{"compound": "reaction IrCp(CO)2(g) + 5/6 O3(g) → Ir(s) + 5/6 CpH(g) + 17/6 CO(g) + 5/6 O2(g)", "method": "ωB97M(2) with measured sublimation enthalpies", "remark": "the same calculation in ωB97M-V missed its lab check", "298 K reaction enthalpy [eV]": -1.13}
{"compound": "MoI4(g) + 2 H2(g) → Mo(s) + 4 HI(g)", "method": "CCSD(T) with measured sublimation enthalpies", "298 K reaction enthalpy [eV]": 0.05}
{"compound": "reaction RuCp2(g) + 10 (CH3)2NNH2(g) → Ru(s) + 10 CH3NCH2(g) + 10 HCN(g) + 15 H2(g)", "method": "ωB97M(2) with measured sublimation enthalpies", "remark": "the same calculation in ωB97M-V missed its lab check", "298 K reaction enthalpy [eV]": 12.52}
{"compound": "reaction Rh(hfac)(CO)2(g) + 15/2 H2O2(g) → Rh(s) + 2 CF2O(g) + 5 CO2(g) + 7 H2O(g) + 2 HF(g)", "system": "hfac: hexafluoroacetylacetonate", "method": "ωB97M(2) with measured sublimation enthalpies", "remark": "the same calculation in ωB97M-V missed its lab check", "298 K reaction enthalpy [eV]": -26.12}